DFT results

a-SiO2, surface OH number density = 4.1 per nm², etch step (*O)SiF3 + H2O(g) → *OH + SiF3(OH)(g) (H2O breaking the last Si-O back bond; once the site has reacted with 1 HF), bonded neighbors of one Si in the initial state: F (1.56 Å), F (1.57 Å), F (1.57 Å), O (1.59 Å), lateral cell area 1.45 nm² / transition-state theory on ωB97M-V//r²SCAN+rVV10 (remark: r2SCAN+rVV10 missed its lab check on barriers; a higher saddle may lie on the way; one patch of a glass that a learned potential made; one site of one small amorphous model; the surface is metastable, as it has a lower form) / log10 r (r in s⁻¹ per free site) from the gas phase at 1 Torr, 250 °C -3.2 / log10 r (r in s⁻¹ per free site) from the gas phase at 1 Torr, 600 °C -1.2 / log10(k/s⁻¹) from the adsorbed state at 25 °C -7.9 / log10(k/s⁻¹) from the adsorbed state at 250 °C 0.7 / log10(k/s⁻¹) from the adsorbed state at 600 °C 5.2
H-precovered Si0.5Ge0.5(001)-(2×1), reaction site excepted, under −2.0% epitaxial strain to match Si, reaction Ge2H6(g) → GeH3* + GeH3* (dissociative adsorption; GeH3 goes to the Si atom and GeH3 to the Ge atom) at the two atoms of one dimer (bare Si and bare Ge), 2.36 nm² surface cell / transition-state theory on rev-vdW-DF2//r²SCAN+rVV10 (remark: r2SCAN+rVV10 missed its lab check on barriers; a lower path may exist; one random arrangement of the alloy) / log10 r (r in s⁻¹ per free site), from the gas phase at 1 Torr and 400 °C -0.4 / log10 r (r in s⁻¹ per free site), from the gas phase at 1 Torr and 600 °C 0.1 / log10 r (r in s⁻¹ per free site), from the gas phase at 1 Torr and 800 °C 0.5 / log10 r (r in s⁻¹ per free site), from the gas phase at 1 Torr and 1000 °C 0.8 / log10(k/s⁻¹) from the adsorbed state at 400 °C 6.8 / log10(k/s⁻¹) from the adsorbed state at 600 °C 8.1
Si(100)-(2×1) passivated with one H per dimer atom (two per dimer), etch step (*Si)2SiF2 + H2O(g) → (*Si)SiF2(OH) + *SiH (H2O breaking the Si-Si back bond; once the site has reacted with 1 HF), 1.18 nm² surface cell / transition-state theory on ωB97M-V//r²SCAN+rVV10 with a CCSD(T) cluster correction (remark: r2SCAN+rVV10 missed its lab check on barriers) / log10 r (r in s⁻¹ per free site) from the gas phase at 1 Torr, 25 °C -19.2 / log10 r (r in s⁻¹ per free site) from the gas phase at 1 Torr, 250 °C -10.2 / log10 r (r in s⁻¹ per free site) from the gas phase at 1 Torr, 600 °C -5.3 / log10(k/s⁻¹) from the adsorbed state at 25 °C -13.2 / log10(k/s⁻¹) from the adsorbed state at 250 °C -2.9
Cl/Ge(111) at a coverage of one Cl on every top-layer Ge atom, etch step (*Ge)3GeCl + HF(g) → (*Ge)3GeF + HCl(g) (HF replacing Cl), 1.25 nm² surface cell / transition-state theory on RPBE//r²SCAN+rVV10 (remark: r2SCAN+rVV10 missed its lab check on barriers) / log₁₀ of the barrier-crossing rate (s⁻¹ per free site) from the gas phase at 25 °C and 1 Torr -20.5 / log₁₀ of the barrier-crossing rate (s⁻¹ per free site) from the gas phase at 250 °C and 1 Torr -10.6 / log₁₀ of the barrier-crossing rate (s⁻¹ per free site) from the gas phase at 600 °C and 1 Torr -5.2